| formula | space group | case | theory | remark | result |
|---|---|---|---|---|---|
| Fe2Mn2Pd3 | R3m | - | MACE-MPA-0 (machine-learned potential) | not the ground state | frequency of the lowest Γ-point optical mode (negative values denote imaginary frequencies) 42.06 cm-1 |
| Cs2N3Cl | P4/mbm | - | GGA-PBEsol | - | frequency of the lowest Γ-point optical mode (negative values denote imaginary frequencies) 37.32 cm-1; ⟨ε∞⟩ 2.850; orientationally averaged refractive index in the long-wavelength limit 1.688; signed birefringence (nε − nω) -0.102 |
| CaNi2GeSi | P4/nmm | - | MACE-MPA-0 (machine-learned potential) | - | frequency of the lowest Γ-point optical mode (negative values denote imaginary frequencies) 86.06 cm-1 |
| AgSbS16F6 | C2/c | P = 2 GPa | HSE06+D3(BJ) | - | frequency of the lowest Γ-point optical mode (negative values denote imaginary frequencies) 29.82 cm-1 |
| Fe3Co4Si | P4/mmm | - | PET-OMat-S (machine-learned potential) | - | frequency of the lowest Γ-point optical mode (negative values denote imaginary frequencies) 147.8 cm-1 |
| UCo2Ge2 | I4/mmm | (001) in-plane biaxial strain of +0.8% | GGA-PBEsol | - | frequency of the lowest Γ-point optical mode (negative values denote imaginary frequencies) 97.51 cm-1 |
| LaY3Ag2 | P4/mmm | - | SevenNet-l3i5 (machine-learned potential) | - | frequency of the lowest Γ-point optical mode (negative values denote imaginary frequencies) 42.67 cm-1 |
| Sr2SbTaO6 | R-3 | P = 6 GPa | r2SCAN meta-GGA | - | frequency of the lowest Γ-point optical mode (negative values denote imaginary frequencies) -109.4 cm-1 |
| NiCr2SnO6 | R3 | - | rigid-ion Morse (force field) | - | frequency of the lowest Γ-point optical mode (negative values denote imaginary frequencies) 184.9 cm-1 |
| CH6BF4N3 | R3m | P = 1 GPa | r²SCAN+D3(BJ) | - | frequency of the lowest Γ-point optical mode (negative values denote imaginary frequencies) 31.98 cm-1 |
| MgGeO3 (magnesium metagermanate) | Pbca | (001) in-plane biaxial strain of -2.25% | r2SCAN meta-GGA | - | frequency of the lowest Γ-point optical mode (negative values denote imaginary frequencies) 58.75 cm-1 |
| Ga2AlAs3 | I-4m2 | (001) in-plane biaxial strain of -1.2% | r2SCAN meta-GGA | - | frequency of the lowest Γ-point optical mode (negative values denote imaginary frequencies) 76.20 cm-1 |
| Zr2WAu | P4/mmm | - | GGA-PBEsol | - | frequency of the lowest Γ-point optical mode (negative values denote imaginary frequencies) 96.98 cm-1 |
| CuCoSnTe4 | Imma | - | PET-OMat-S (machine-learned potential) | - | frequency of the lowest Γ-point optical mode (negative values denote imaginary frequencies) 34.08 cm-1 |
| ScNbP2 | P4/mmm | - | PET-OMAD-S (machine-learned potential) | - | frequency of the lowest Γ-point optical mode (negative values denote imaginary frequencies) 90.26 cm-1 |
| MgZn5Se6 | R32 | - | MACE-MPA-0 (machine-learned potential) | - | frequency of the lowest Γ-point optical mode (negative values denote imaginary frequencies) -134.8 cm-1 |